Calculated properties

- bare Ru(0001) surface, reaction AlH3(NMe3) → AlH2(NMe3)* + H* (AlH3(NMe3) = trihydrido(trimethylamine)aluminium) at a full inhibitor layer of (dimethylamino)trimethylsilane (bound by SiMe3(NMe2) → SiC5H14N* + ½ H2; 1.9 per nm²), supercell area of 1.57 nm²: r²SCAN+rVV10 (remark: may include the layer's own decomposition; the inhibitors move aside, over an unknown barrier) transition-state Bader charge of the reacting Al atom 2.19 e
- bare Mo(110) surface, reaction AlCl3 → AlCl2* + Cl* at a full inhibitor layer of aniline (bound by aniline → C6H6N* + ½ H2; 2.6 per nm²), supercell area of 1.54 nm²: r²SCAN+rVV10 (remark: the inhibitors move aside, over an unknown barrier) transition-state Bader charge of the reacting Al atom 2.02 e, transition-state Bader charge of the reacting Cl atom -0.72 e
- a-SiO2 with an OH site density of 4.1 sites/nm², reaction O-H* + AlHMe2 → O-AlHMe* + CH4 (AlHMe2 = hydridodimethylaluminium), supercell area of 1.45 nm²: r²SCAN+rVV10 (remark: one patch of a glass that a learned potential made; the slab has a lower form) transition-state Bader charge of the reacting Al atom 2.42 e, transition-state Bader charge of the reacting C atom -0.74 e
- amorphous Al2O3 with 7.2 OH per nm², reaction MoCl5 → MoCl4* + Cl* at a full inhibitor layer of (dimethylamino)dimethyl(3,3,3-trifluoropropyl)silane (bound by SiMe2(C2H4CF3)(NMe2) + H* → SiC5H10F3* + C2H7N; 1.8 per nm²), 1.11 nm² cell: r²SCAN+rVV10 (remark: an unconfirmed saddle; one patch of a glass that a learned potential made; other bonds change too; the slab has a lower form) transition-state Bader charge of the reacting Al atom 2.57 e, transition-state Bader charge of the reacting O atom -1.25 e, transition-state Bader charge of the reacting Mo atom 2.19 e, transition-state Bader charge of the reacting Cl atom -0.68 e
- bare NiAl(110), reaction Ru(EtCp)2 → C14H17Ru* + H* (by C-H scission; Ru(EtCp)2 = bis(ethylcyclopentadienyl)ruthenium) at a full inhibitor layer of butanethiol (bound by BuSH → C4H9S* + ½ H2; 6.5 per nm²), less one molecule per cell,, 0.92 nm² cell: r²SCAN+rVV10 (remark: the reference layer relaxed to a lower form) transition-state Bader charge of the reacting Al atom 1.77 e, transition-state Bader charge of the reacting C atom -0.27 e, transition-state Bader charge of the reacting H atom -0.23 e